First-principles data

r2SCAN+rVV10 with HSE06 band edges gives W(110) on Ga2O3(0001) (corundum type) an electron barrier of 1.19 eV. As measured, W on Ga2O3 (β) has a Schottky barrier for electrons of 1.05 eV (unintentionally doped, e-beam evaporated contact, ideality factor 2.68, I-V).
r2SCAN+rVV10 predicts that a Sc5Si3(0001)/hexagonal ZnS(0001)A [4H polytype] stack (remark: this method failed a lab check: work of separation) has a work of separation of 2.31 J/m².
r2SCAN+rVV10 predicts that a MoP(10-10)/triclinic HfZrO4(001) [baddeleyite (001)] stack (remark: this method failed a lab check: work of separation) has a work of separation of 1.02 J/m².
r2SCAN+rVV10 predicts that Pm-3n Nb3Ge(100) on Pna21 MgSiN2(010) (remark: this method failed a lab check: work of separation) has a work of separation of 2.82 J/m².